DFT results

a mean-field microkinetic model on rev-vdW-DF2 (worse than guessing on published processes) predicts that Rh-on-Rh(111) thermal ALD with Rh(C2H4)2(acac) dosed first, NH3 second and H2 third (doses: 10 Pa for 2 s then 100 Pa for 10 s then 100 Pa for 10 s, with 5 s purges, acac: acetylacetonate) (remark: this model missed its lab check; the model has no sink for the precursor's carbon, so any that stays limits growth; the precursor may go on decomposing, so the real window may end far lower; the film may be impure; the window has gaps) has a minimum ALD-window substrate temperature (50–400 °C scanned) of 125 °C.
a mean-field microkinetic model on rev-vdW-DF2 (worse than guessing on published processes) gives the MoBr4/Si2H6 thermal ALD process for Mo on Mo(110) (doses: 10 Pa for 2 s then 100 Pa for 10 s, with 5 s purges) (remark: this model missed its lab check; rests on which adsorbates are assumed to crowd each other; the precursor may go on decomposing, so the real window may end far lower; the film may be impure; by-products leave only because the model's crowding weakens their binding) a minimum ALD-window substrate temperature (50–400 °C scanned) of 300 °C and an upper temperature limit of the ALD window (scanned from 50 to 400 °C) of 400 °C.
a mean-field microkinetic model on r2SCAN+rVV10//rev-vdW-DF2 (worse than guessing on published processes) gives thermal ALD of Ru on Ru(0001) from Ru(cymene)(chd), then O2, then H2 (doses: 10 Pa for 2 s then 100 Pa for 10 s then 100 Pa for 10 s, with 5 s purges, chd: 1,3-cyclohexadiene, cymene: p-cymene) (remark: this model missed its lab check; the model has no sink for the precursor's carbon, so any that stays limits growth) a minimum ALD-window substrate temperature (50–400 °C scanned) of 200 °C.
a mean-field microkinetic model on r2SCAN+rVV10//rev-vdW-DF2 (worse than guessing on published processes) gives thermal atomic layer deposition of Ir on Ir(111) using IrH(CO)4, HI and H2, pulsed in that order (doses: 10 Pa for 2 s then 100 Pa for 10 s then 100 Pa for 10 s, with 5 s purges) (remark: this model missed its lab check; the model has no sink for the precursor's carbon, so any that stays limits growth) a minimum ALD-window substrate temperature (50–400 °C scanned) of 100 °C.